Simulation summary

Ni(iPr-amd)2 adsorbed on Al/Ni-terminated NiAl(110) precovered with 12.2 Al per nm², 1.64 nm² cell, iPr-amd: N,N'-diisopropylacetamidinate | rev-vdW-DF2 (remark: this method missed its lab check on clean surfaces; the surface itself rearranges; it binds differently on the clean surface) | change in adsorption energy from the clean surface (positive if weaker): -1.41 eV
adsorbed CH3CH(CH3)OH on Me-amd-precovered (2.5 nm⁻²) Ir(111), 1.61 nm² cell, Me-amd: N,N'-dimethylacetamidinate | r2SCAN+rVV10//rev-vdW-DF2 (remark: the same calculation in rev-vdW-DF2 missed its lab check on clean surfaces; the clean surface's cell may differ in width; it binds differently on the clean surface) | change in adsorption energy from the clean surface (positive if weaker): 0.22 eV
Al(N(CH3)2)3 adsorbed on Al-terminated θ-CuAl2(001) precovered with 2.2 hfac per nm², 1.83 nm² cell, hfac: hexafluoroacetylacetonate | r2SCAN+rVV10//rev-vdW-DF2 (remark: the same calculation in rev-vdW-DF2 missed its lab check on clean surfaces; the surface itself rearranges; the layer rearranges into a higher form than its reference, and a lower one may exist; the layer has a lower arrangement that the search missed; the search may have missed a lower arrangement of the layer; it binds differently on the clean surface) | change in adsorption energy from the clean surface (positive if weaker): 1.15 eV
CH2CH2OH adsorbed on Rh(111) precovered with 1.3 hfac per nm², 1.57 nm² cell, hfac: hexafluoroacetylacetonate | rev-vdW-DF2 (remark: this method missed its lab check on clean surfaces; the clean surface's cell may differ in width) | change in adsorption energy from the clean surface (positive if weaker): -0.36 eV